Calculated properties

- Na3InCl6 (R-3), neutral Na interstitial, 30-atom cell: r2SCAN meta-GGA cell spin magnetic moment 0.996 μB, largest single-site spin moment (m_max) 0.424 μB